Au4AgZn2Al [R-3m], neutral Au-on-Ag antisite defect (Au_Ag), 32-atom simulation cell / DFT-PBEsol / DOS near EF (about ±0.4 eV): 0.269 states/eV per atom
L12 CoPt3 / WC / DOS near EF (about ±0.4 eV): 1.354 states/eV per atom / spin polarization near the Fermi level: -43.62 % / maximum spin magnetic moment on a single atom: 1.931 μB [experimental value: ordered moment = 1.64 μB (L1_2 ordered, for Co, bulk, chemically ordered, polarized neutron scattering)]